Mg:Hf0.5Zr0.5O2 in the antipolar Pbca phase, 3.12 cation% Mg, with compensating V_O on 1.56% of O sites, epitaxially strained to the (111) plane of the polar phase at +2% biaxial strain, in its own lowest-energy orientation, single Zr16Hf15MgO63 SQS / r2SCAN+rVV10 / mean Bader charge of Mg: 1.77 e / mean Bader charge of Hf: 2.73 e / mean Bader charge of Zr: 2.69 e / mean Bader charge of O: -1.36 e
monoclinic (P21/c) Hf0.5Zr0.5O2 with Mg on 6.25% of the cation sites and compensating vacancies on 3.12% of the O sites, clamped to the polar phase's (001) plane at +2% biaxial strain, in its own lowest orientation, one quasi-random Hf15Zr15Mg2O62 cell / r2SCAN+rVV10 / mean Bader charge of Mg: 1.77 e / mean Bader charge of Hf: 2.72 e / mean Bader charge of Zr: 2.68 e / mean Bader charge of O: -1.36 e